Simulation summary

Ni2Co2FeAl3 [I4mm], +1.6% uniaxial strain along [100], other dimensions held; EAM (force field); strain energy per atom 2.018 meV/atom; axial stress under uniaxial loading (tensile positive) 3.075 GPa
ZrLu [Cm], -2.4% uniaxial strain along [010], other dimensions held; PET-OMAD-S (machine-learned potential); strain energy per atom 4.966 meV/atom; axial stress under uniaxial loading (tensile positive) -2.792 GPa
GeSiN2O [Cm], -1.5% uniaxial strain along [010]; CHGNet 0.3.0+D3(BJ) (machine-learned potential); strain energy per atom 1.243 meV/atom; axial stress under uniaxial loading (tensile positive) -2.210 GPa
Ir3TiO8 [Cmmm], -1% uniaxial strain along [001]; GGA-PBEsol; strain energy per atom 1.152 meV/atom; axial stress under uniaxial loading (tensile positive) -3.394 GPa
ordered Li4Si0.5Ge0.5O4 [Amm2], +0.5% uniaxial strain along [010]; rigid-ion Morse (force field); strain energy per atom 0.089 meV/atom; axial stress under uniaxial loading (tensile positive) 0.605 GPa
BSb (boron antimonide), 2D slab, +1% biaxial strain in its plane; DFT-LDA; strain energy per atom 4.723 meV/atom; average in-plane stress σ2D (+ tensile, − compressive) 1.318 N/m
InAlScYN4 [Cm], -2.4% uniaxial strain along [001]; PET-MAD-S 1.6 (machine-learned potential); strain energy per atom 3.249 meV/atom; axial stress under uniaxial loading (tensile positive) -3.428 GPa
ordered Ge0.1Si0.9 [Imm2], +2.25% shear strain between [100] and [001]; Tersoff (force field); strain energy per atom 2.233 meV/atom; tangential stress 1.568 GPa
NaBiCl4 (sodium tetrachlorobismuthate), 2D slab, +2% biaxial strain in its plane; MACE-MPA-0 (machine-learned potential); strain energy per atom 1.975 meV/atom; average in-plane stress σ2D (+ tensile, − compressive) 0.299 N/m
BiSb3Te6 [R3m], -0.75% biaxial strain in the (0001) plane; PET-OMat-S+D3(BJ) (machine-learned potential); strain energy per atom 0.461 meV/atom; direction-averaged in-plane stress σip (positive for tension) -0.313 GPa
InBiSb2Te6 [Cm], +2% uniaxial strain along [010], other dimensions held; PBE+D3(BJ); strain energy per atom 2.732 meV/atom; axial stress under uniaxial loading (tensile positive) 1.372 GPa
2H-tungsten(IV) selenide [P6_3/mmc], -2.4% uniaxial strain along [0001]; optB88-vdW; strain energy per atom 2.020 meV/atom; axial stress under uniaxial loading (tensile positive) -1.316 GPa